First-principles data

I4 Ti1 Zr1, vanadium substitutional on zirconium in a sheet, substituted fraction x = 1/6
functional: PBEsol
a: 3.717 Å
b lattice parameter: 6.647 Å
out-of-plane distance between the outermost atoms: 4.295 Å
mean dopant-site bond length (CN = 8): 2.954 Å
relative change in area per atom: 0.732 %

rhombohedral Ag1 Al1 La4 Zn2 (space group R-3m, rhombohedral)
functional: r2SCAN
a: 5.351 Å
c: 26.29 Å
mass density: 6.277 g/cm3
average distance from each atom to its closest neighbor: 3.252 Å
shortest interatomic distance: 3.225 Å

D88 Ti5Si3, In_{Ti} defect (15-fold site), substituted fraction x = 1/20
functional: r2SCAN
a: 7.458 Å
c: 5.139 Å
mean dopant-site bond length (CN = 15): 3.062 Å
relative change in mean atomic volume: 0.912 %

Sr4SnO6 (space group R-3c), In substituting for Sn, 1 in 4
functional: r2SCAN
a: 9.898 Å
c: 12.06 Å
mean dopant-site bond length (CN = 6): 2.176 Å
relative change in mean atomic volume: 0.245 %

tetragonal Pd1 Ta1 (space group P4/nmm, tetragonal), Ca_{Pd} defect, substituted fraction x = 1/16
functional: r2SCAN
a: 3.296 Å
c: 6.156 Å
mean dopant-site bond length (CN = 14): 3.033 Å
relative change in mean atomic volume: 1.981 %

monoclinic Ga1 In5 Sb6 (space group C2, monoclinic)
functional: r2SCAN
a: 14.49 Å
b lattice parameter: 6.477 Å
c: 9.180 Å
mass density: 5.582 g/cm3
average distance from each atom to its closest neighbor: 2.764 Å
β (conventional cell): 108.4 °

orthorhombic Fe1 Ge4 Ni1 Y2 (space group Amm2, orthorhombic)
functional: r2SCAN
a: 4.126 Å
b lattice parameter: 4.145 Å
c: 16.56 Å
mass density: 6.834 g/cm3
average distance from each atom to its closest neighbor: 2.489 Å
shortest interatomic distance: 2.246 Å

CsAlTe2 (space group I4/mcm), Ge substituting for Al, 1 in 8
functional: r2SCAN
a: 9.222 Å
c: 7.190 Å
mean dopant-site bond length (CN = 4): 2.774 Å
relative change in mean atomic volume: 0.446 %

Sc6AlN7 (space group R-3m), C substituting for N (site 1 of 4), 14.3% C
functional: r2SCAN
a: 3.144 Å
c: 54.57 Å
mean dopant-site bond length (CN = 6): 2.321 Å
relative change in mean atomic volume: 1.729 %

monoclinic Ge1 Mo5 Nb6 (space group C2/m, monoclinic), Ta_{Mo} defect (site 3 of 3), substituted fraction x = 1/10
functional: r2SCAN
a: 7.914 Å
b lattice parameter: 13.67 Å
c: 4.541 Å
mean dopant-site bond length (CN = 14): 2.993 Å
relative change in mean atomic volume: 0.554 %

CeNi2Al3 (space group P6/mmm)
functional: r2SCAN
a: 5.253 Å
c: 4.019 Å
expt.: a = 5.28, c = 4.04 Å (CaCu5 type superstructure)

Hf2Ti3Si4 (space group P21/c)
functional: r2SCAN
a: 6.781 Å
b lattice parameter: 6.773 Å
c: 6.594 Å

tetragonal Pd5 Se8 (space group I-4m2, tetragonal)
functional: r2SCAN
a: 7.418 Å
c: 10.49 Å

Cd3Zn2S2Te3 (space group Imm2)
functional: r2SCAN
a: 4.322 Å
b lattice parameter: 4.324 Å
c: 30.26 Å

Sr2MnGe2O7 melilite, P_{O} defect (site 2 of 3), substituted fraction x = 1/28
functional: r2SCAN
a: 8.255 Å
c: 5.432 Å
mean separation between the doped site and its nearest neighbour (NN): 2.148 Å
relative change in mean atomic volume: 1.435 %

monoclinic Br6 Cu1 Mn1 (space group C2/m, monoclinic), Fe_{Cu} defect, substituted fraction x = 1/4
functional: rVV10
a: 6.427 Å
b lattice parameter: 10.94 Å
c: 6.176 Å
mean dopant-site bond length (CN = 4): 2.564 Å
relative change in mean atomic volume: 0.974 %

hexagonal Y1 Zr11 (space group P6/mmm, hexagonal), Hf_{Y} defect, substituted fraction x = 1/4
functional: PBEsol
a: 10.04 Å
c: 3.127 Å
mean dopant-site bond length (CN = 14): 3.325 Å
relative change in mean atomic volume: -0.875 %

cubic Hf1 Ir1 Pd1 Sc1 (space group F-43m, cubic)
functional: r2SCAN
a: 6.537 Å

tetragonal Bi1 In4 Te2 (space group I41/amd, tetragonal), Pb_{Bi} defect, substituted fraction x = 1/4
functional: r2SCAN
a: 9.796 Å
c: 9.613 Å
mean dopant-site bond length (CN = 8): 3.261 Å
relative change in mean atomic volume: -0.071 %

Ca2MgRh4As3 (space group P-4m2), P substituting for As (4-fold site), 1 in 12
functional: r2SCAN
a: 4.001 Å
c: 11.06 Å
mean dopant-site bond length (CN = 4): 2.308 Å
relative change in mean atomic volume: -0.710 %

orthorhombic Ba1 Cu3 In1 S4 (space group Ama2, orthorhombic)
functional: r2SCAN
a: 10.56 Å
b lattice parameter: 10.76 Å
c: 6.683 Å

Y3C (space group Immm)
functional: r2SCAN
a: 3.613 Å
b lattice parameter: 5.016 Å
c: 11.42 Å

monoclinic Ag2 Se3 Si1 (space group P21/c, monoclinic), S_{Se} defect (4-fold site), substituted fraction x = 1/12
functional: r2SCAN
a: 6.831 Å
b lattice parameter: 6.950 Å
c: 13.76 Å
mean separation between the doped site and its nearest neighbour (NN): 2.094 Å
relative change in mean atomic volume: -1.186 %

orthorhombic Ba1 Si2 (space group Pnma, orthorhombic), O_{Si} defect (site 2 of 3), substituted fraction x = 1/16
functional: PBEsol
a: 8.776 Å
b lattice parameter: 6.656 Å
c: 11.28 Å
mean dopant-site bond length (CN = 3): 1.953 Å
relative change in mean atomic volume: -0.840 %